{"compound": "4H-SiC (space group P6₃mc) with 1.56% of the C atoms replaced by Ga (7.6×10²⁰ cm⁻³)", "system": "periodic neutral impurity centers of 3m symmetry, hexagonal site with a first shell of 4 Si, pristine r2SCAN lattice vectors, non-SOC calculation", "method": "TASK on r2SCAN geometries", "remark": "not checked against measurements; another form is close in energy, and other methods may prefer it", "calculated mean energy of the majority-spin Ga p level in the gap (above the valence band edge) [eV]": 0.87, "calculated bottom of the majority-spin Ga p level in the gap (above the valence band edge) [eV]": 0.64, "calculated top of the majority-spin Ga p level in the gap (above the valence band edge) [eV]": 1.14, "occupied fraction of the majority-spin Ga p-derived defect level in the energy gap [%]": 100, "share on Ga of the majority-spin Ga p level in the gap [%]": 30}